Simulation summary

a free-standing (101) film of 12 cation layers cut from polar orthorhombic (Pca21) HfO2, polar axis c, bare by r²SCAN+rVV10 (remark: not checked against measurements; it may have no barrier to the lower form; only metastable; the k-mesh can miss a band edge) => ionisation energy (polarization's positive face) 2.66 eV, ionisation energy (polarization's negative face) 6.76 eV, electron affinity (polarization's positive face) 1.88 eV, electron affinity (polarization's negative face) 5.99 eV, calculated band gap (counting any surface states) 0.77 eV
free-standing SnO2 in the rutile structure (P42/mnm, (001) slab, thickness = 8 cation layers), clean surface by one-shot HSE06 on r²SCAN+rVV10 orbitals and geometries (remark: not checked against measurements; the k-mesh can miss a band edge) => ionisation energy (mean of both faces) 7.60 eV
vacuum-separated Hf0.5Zr0.5O2 (112) slab containing 8 cation planes and constructed from the tetragonal structure (space group P42/nmc), clean film at a biaxial strain of +3%, Hf planes alternating with Zr planes, indexed to a 3.6 × 3.6 × 5.2 Å bulk cell by HSE06 on r²SCAN+rVV10 geometries (remark: not checked against measurements; it may have no barrier to the lower form; only metastable; the k-mesh can miss a band edge) => ionisation energy (mean of both faces) 7.08 eV, electron affinity (mean of both faces) 1.85 eV, calculated band gap (counting any surface states) 5.23 eV
vacuum-separated ZrO2 (112) slab containing 8 cation planes and constructed from the tetragonal structure (space group P42/nmc), indices based on a 3.6 × 3.6 × 5.2 Å unit cell, F substituted for 3 O per 37 Å² on each face, 2 F per O removed by one-shot HSE06 on r²SCAN+rVV10 orbitals and geometries (remark: this method missed its lab check; it may have no barrier to the lower form; only metastable; the k-mesh can miss a band edge) => ionisation energy (from the bulk band edge, mean of both faces) 10.56 eV